crystal, case, theory, remark, result
unsupported (112) nanosheet comprising 8 cationic layers of t-HfO2 (P42/nmc), "indexing cell 3.6 Å × 3.6 Å × 5.2 Å, NH3 uptake of 1 per 36 Å² per side", r²SCAN+rVV10, the same calculation in HSE06 missed its lab check; it may have no barrier to the lower form; sensitive to the arrangement of H; only metastable; the k-mesh can miss a band edge, ionization energy from the bulk VBM averaged over both surfaces 7.42 eV
isolated slab of 6 cation layers cleaved from bulk brookite TiO2 parallel to (001), "(a, b, c) = (9.2, 5.4, 5.1) Å for indexing, 2:1 F-for-O exchange on both faces, 2 O replaced per face per 50 Å² cell", r²SCAN+rVV10, the same calculation in HSE06 missed its lab check; the k-mesh can miss a band edge, ionisation energy from the bulk band edge (face with the higher vacuum level) 8.23 eV; bulk-referenced ionization potential on the side with the lower vacuum level 7.97 eV